MACE-MPA-0 (machine-learned potential) gives Ti3VSi4 (Pmmm) (+3% (010) biaxial strain, out-of-plane dimension fixed) a strain energy E_s of 29.43 meV/atom and a mean in-plane stress (negative in compression) of 9.924 GPa. PET-OMat-S (machine-learned potential) gives Sn4CuAu3 (P-3m1) (under biaxial strain of +2% in the (0001) plane) a strain energy E_s of 6.453 meV/atom and a mean in-plane stress (negative in compression) of 2.256 GPa. AM05 predicts that InGaAlSb3 (P3m1) (under biaxial strain of +1.5% in the (0001) plane) has a strain energy E_s of 3.798 meV/atom and a mean in-plane stress (negative in compression) of 1.429 GPa. PET-OMat-S+D3(BJ) (machine-learned potential) gives InGaSe2 (R3m) (under biaxial strain of +3% in the (0001) plane) a strain energy E_s of 12.63 meV/atom and a mean in-plane stress (negative in compression) of 2.392 GPa. MACE-MPA-0 (machine-learned potential) gives SrNbSbS6 (P312) (-1.5% uniaxial strain along [0001]) a strain energy E_s of 0.546 meV/atom and a σ (uniaxial, tension positive) of -0.453 GPa. GGA-PBE predicts that Y3LuO6 (R3) (under biaxial strain of +3.6% in the (0001) plane) (remark: doubtful) has a strain energy E_s of 33.28 meV/atom. MACE-MPA-0 (machine-learned potential) predicts that W2MoSi6 (C2/m) (under biaxial strain of -1% in the (001) plane) has a strain energy E_s of 5.217 meV/atom and a mean in-plane stress (negative in compression) of -6.258 GPa. CHGNet 0.3.0 (machine-learned potential) predicts that MnTe (P6_3/mmc) (-1.5% (0001) biaxial strain, out-of-plane dimension fixed) has a strain energy E_s of 4.151 meV/atom and a mean in-plane stress (negative in compression) of -2.302 GPa. PET-MAD-S 1.6 (machine-learned potential) predicts that Fe4Co (R-3m) (-2.4% biaxial strain in the (0001) plane) has a strain energy E_s of 23.83 meV/atom and a mean in-plane stress (negative in compression) of -17.35 GPa. GGA-PBEsol gives Sn2GeC (I2_12_12_1) (under biaxial strain of +3.6% in the (001) plane) a strain energy E_s of 14.62 meV/atom and a mean in-plane stress (negative in compression) of 2.863 GPa. GGA-PBEsol gives TiWO5 (Pm) (-3.6% uniaxial strain along [001], other dimensions held) a strain energy E_s of 12.06 meV/atom and a σ (uniaxial, tension positive) of -9.211 GPa. PET-OMAD-S (machine-learned potential) gives AuSn8Sb (C222) (+2.25% (001) biaxial strain, out-of-plane dimension fixed) a strain energy E_s of 9.262 meV/atom and a mean in-plane stress (negative in compression) of 2.311 GPa. GGA-PBE gives Pd3Cu (Cmmm) (-1.6% biaxial strain in the (001) plane) (remark: doubtful) a strain energy E_s of 6.276 meV/atom. PET-OMat-S (machine-learned potential) gives Ga3AlSb4 (R3m) (+2% [0001] uniaxial strain) a strain energy E_s of 3.202 meV/atom and a σ (uniaxial, tension positive) of 1.677 GPa. MACE-MPA-0 (machine-learned potential) predicts that Pb3CdSe2Te2 (R3m) (+2.25% shear strain between [11-20] and [1-100]) has a strain energy E_s of 0.601 meV/atom and a stress in shear of 0.274 GPa. r²SCAN predicts that HfSiO4 (P2) (-0.75% [010] uniaxial strain) has a strain energy E_s of 0.209 meV/atom and a σ (uniaxial, tension positive) of -0.428 GPa. GFN1-xTB (tight binding) predicts that B2NP (R3m) (+1.5% (0001) biaxial strain, out-of-plane dimension fixed) has a strain energy E_s of 6.071 meV/atom and a mean in-plane stress (negative in compression) of 7.134 GPa. GGA-PBEsol gives AlGaN2 (P4/mmm) (+0.5% [110] uniaxial strain) a strain energy E_s of 0.182 meV/atom and a σ (uniaxial, tension positive) of 1.405 GPa. EAM (force field) predicts that Co2Ni3CuAl6 (Cm) (-4.5% [001] uniaxial strain, lateral dimensions fixed) has a strain energy E_s of 18.33 meV/atom and a σ (uniaxial, tension positive) of -10.83 GPa. GGA-PBEsol predicts that In3GaPAs3 (Pm) (+1.2% biaxial strain in the (100) plane) has a strain energy E_s of 1.849 meV/atom and a mean in-plane stress (negative in compression) of 0.940 GPa. MACE-MPA-0 (machine-learned potential) gives Sc3BiO6 (R3) (+1% uniaxial strain along [0001]) a strain energy E_s of 0.665 meV/atom and a σ (uniaxial, tension positive) of 1.606 GPa. PET-OMat-S (machine-learned potential) predicts that TiMoN2 (P-6m2) (-2.4% [1-100] uniaxial strain) has a strain energy E_s of 7.791 meV/atom and a σ (uniaxial, tension positive) of -10.67 GPa. MACE-MPA-0 (machine-learned potential) predicts that SnGeSi2O8 (Pm) (under biaxial strain of -1% in the (001) plane) has a strain energy E_s of 2.292 meV/atom and a mean in-plane stress (negative in compression) of -3.865 GPa. PET-OMAD-S (machine-learned potential) predicts that PbGe (P63mc) (+1.5% biaxial strain in the (11-20) plane) has a strain energy E_s of 2.579 meV/atom and a mean in-plane stress (negative in compression) of 0.913 GPa. PET-OMat-S (machine-learned potential) predicts that CoCu3 (Cmmm) (+3% (001) biaxial strain, out-of-plane dimension fixed) has a strain energy E_s of 20.90 meV/atom and a mean in-plane stress (negative in compression) of 8.936 GPa. PET-MAD-S 1.6 (machine-learned potential) predicts that Sr2HfTiO6 (P4/mmm) (-2.4% biaxial strain in the (001) plane) has a strain energy E_s of 20.00 meV/atom and a mean in-plane stress (negative in compression) of -10.81 GPa. GGA-PBE gives a two-dimensional (2D) nanosheet of Ge2SiP3 (isotropic in-plane strain of +1.5%) a strain energy E_s of 4.228 meV/atom and an avg. in-plane σ_2D (tension > 0) of 1.408 N/m. PBE+D3(BJ) predicts that Nb2Mo2SSe7 (P3m1) (+1% biaxial strain in the (0001) plane) has a strain energy E_s of 2.398 meV/atom and a mean in-plane stress (negative in compression) of 2.017 GPa. GGA-PBEsol predicts that SnSiC2 (P3m1) (under biaxial strain of -2.25% in the (0001) plane) has a strain energy E_s of 17.80 meV/atom and a mean in-plane stress (negative in compression) of -10.12 GPa. GGA-PBE predicts that Mg3CdO4 (Pm-3m) (-1.5% biaxial strain in the (111) plane) has a strain energy E_s of 5.057 meV/atom and a mean in-plane stress (negative in compression) of -4.856 GPa. LDA predicts that K3P (P63/mmc) (+1.8% shear strain between [1-100] and [0001]) has a strain energy E_s of 0.197 meV/atom and a stress in shear of 0.109 GPa. EAM (force field) predicts that TiTaMo4 (Amm2) (+2.4% [001] uniaxial strain, lateral dimensions fixed) has a strain energy E_s of 9.735 meV/atom and a σ (uniaxial, tension positive) of 7.828 GPa.